| compound | symmetry | system | method | remark | result |
|---|---|---|---|---|---|
| Au1 Ni2 Sn4 | R-3m | - | r2SCAN + SOC + Boltzmann transport | the same calculation in r2SCAN missed its lab check | phonon-limited resistivity at 295 K (along a) 8.21 μΩ cm; phonon-limited resistivity at 295 K (along c) 20.5 μΩ cm; phonon-limited resistivity at 295 K (averaged over directions) 10.3 μΩ cm |
| Au3 Hf1 | Pmmn | a < b setting | r2SCAN + SOC + Boltzmann transport | the same calculation in r2SCAN missed its lab check | phonon-limited resistivity at 295 K (along a) 24.2 μΩ cm; phonon-limited resistivity at 295 K (along b) 16.9 μΩ cm; phonon-limited resistivity at 295 K (along c) 38.8 μΩ cm; phonon-limited resistivity at 295 K (averaged over directions) 23.8 μΩ cm |
| Ir3 Li1 | Imm2 | - | r2SCAN + Boltzmann transport | this method missed its lab check | phonon-limited resistivity at 295 K (along a) 9.06 μΩ cm; phonon-limited resistivity at 295 K (along b) 22.8 μΩ cm; phonon-limited resistivity at 295 K (along c) 16.9 μΩ cm; phonon-limited resistivity at 295 K (averaged over directions) 14.1 μΩ cm |
| Al1 Lu2 Ni2 | Immm | - | PBEsol + Boltzmann transport | the same calculation in r2SCAN missed its lab check | phonon-limited resistivity at 295 K (along a) 11.7 μΩ cm; phonon-limited resistivity at 295 K (along b) 43.1 μΩ cm; phonon-limited resistivity at 295 K (along c) 24.4 μΩ cm; phonon-limited resistivity at 295 K (averaged over directions) 20.0 μΩ cm |
| LiRh3 | Imm2 | - | PBEsol + Boltzmann transport | the same calculation in r2SCAN missed its lab check | phonon-limited resistivity at 295 K (along a) 7.66 μΩ cm; phonon-limited resistivity at 295 K (along b) 18.4 μΩ cm; phonon-limited resistivity at 295 K (along c) 12.2 μΩ cm; phonon-limited resistivity at 295 K (averaged over directions) 11.2 μΩ cm |
| Ag2 Ca1 | Imma | - | RPBE + Boltzmann transport | the same calculation in r2SCAN missed its lab check | phonon-limited resistivity at 295 K (along a) 6.09 μΩ cm; phonon-limited resistivity at 295 K (along b) 11.4 μΩ cm; phonon-limited resistivity at 295 K (along c) 8.41 μΩ cm; phonon-limited resistivity at 295 K (averaged over directions) 8.10 μΩ cm |
| L12 NbRu3 | - | - | RPBE + Boltzmann transport | the same calculation in r2SCAN missed its lab check | phonon-limited resistivity at 295 K 13.9 μΩ cm; phonon-limited resistivity at 373 K 17.9 μΩ cm |